* LiCuSiS₃ in Cc: r2SCAN+rVV10 bulk modulus B0 61 GPa
* LiZn₂GaO₄ in I4̄: DD-r2SCANH with spin-orbit coupling calculated band-gap energy 4.88 eV
* Li₇Zn₂P in R3m: DFT (PBEsol) bulk modulus B0 36 GPa
* Pd5Pt4Bi in I4/mmm: DFT (r2SCAN) modulus of elasticity in shear 46 GPa, elastic modulus (E) 129 GPa